{"formula": "Sr2BiSbO6", "sg": "R-3", "xc": "SCAN+rVV10", "directionally averaged hole effective mass (harmonic mean) [m_e]": 1.041}
{"formula": "AgAlPdPt", "sg": "I4/mmm, #139", "xc": "r2SCAN", "formation energy per atom [eV per atom]": -0.7}
{"formula": "AlAsB₂GaP₃", "sg": "Pm, #6", "xc": "PET-OMat-S (machine-learned potential)", "cell volume per atom [Å³ per atom]": 17}
{"formula": "CuPdZr₂", "sg": "P4/mmm, #123", "xc": "HSE06", "calculated E_gap [eV]": 0.0}
{"formula": "Cu₂MgSc₃", "sg": "P4/mmm, #123", "case": "fixed MgSc₃Ru₂ cell", "xc": "r2SCAN", "room-temperature resistivity [μΩ cm]": 34}
{"formula": "AlInP₂", "sg": "P4̄m2, #115", "case": "(001) plane strained biaxially by +3%, remaining dimensions unchanged", "xc": "GFN1-xTB (tight binding)", "strain energy [meV atom⁻¹]": 19.21, "average in-plane normal stress (+ tensile, − compressive) [GPa]": 4.034}
{"formula": "Cs2SnZn2Te4", "sg": "C2/m", "xc": "PBEsol", "directionally averaged hole effective mass (harmonic mean) [m_e]": 0.732, "Voigt–Reuss–Hill shear modulus [GPa]": 13.64, "polycrystalline Young's modulus (Hill) [GPa]": 34.17, "Hill-averaged Poisson ratio": 0.252, "polycrystalline P-wave velocity [km s⁻¹]": 2.745}
{"formula": "BaCo₂Sb₂", "sg": "I4/mmm, #139", "xc": "PET-OMat-S (machine-learned potential)", "lowest zone-center optical phonon frequency (negative if imaginary) [cm-1]": 61.08}
{"formula": "L21 Ru₂SiV", "xc": "HSE06", "remark": "not the ground state", "net spin moment [μB/atom]": 0.3}
{"formula": "InBSb2", "sg": "P-4m2", "case": "-1% uniaxial strain along [100]", "xc": "r2SCAN", "lowest zone-center optical phonon frequency (negative if imaginary) [cm-1]": 25.93}
{"formula": "BeHg₃Te₄", "sg": "I4̄2m, #121", "xc": "PBEsol", "remark": "without LO-TO splitting", "ω_max(Γ) [cm-1]": 428}
{"formula": "CoNiTa₄", "sg": "I422, #97", "xc": "PBEsol", "remark": "without LO-TO splitting", "ω_max(Γ) [cm-1]": 339}
{"formula": "Nb₃Ta", "sg": "Cmcm, #63", "case": "fixed TaW₃ cell", "xc": "HSE06", "density of states within about 0.2 eV of the Fermi energy [states/eV per atom]": 1.065}
{"formula": "Al₂As₄Ca₃", "sg": "C2/c, #15", "case": "biaxially strained by -1.2% in the (010) plane", "xc": "r2SCAN", "lowest zone-center optical phonon frequency (negative if imaginary) [cm-1]": 81.41}
{"formula": "Cl₆GeNa₂Zn", "sg": "R3, #146", "xc": "PET-OMAD-S (machine-learned potential)", "c44 [GPa]": 5.93, "Hill-averaged Poisson ratio": 0.313, "polycrystalline P-wave velocity [km s⁻¹]": 2.967, "polycrystalline shear wave velocity [km s⁻¹]": 1.548, "θ_D from the mean sound velocity [K]": 174.7}
{"formula": "Mg3Y6Cu2Ni", "sg": "Cmmm", "xc": "PBEsol", "cell volume per atom [Å³ per atom]": 23}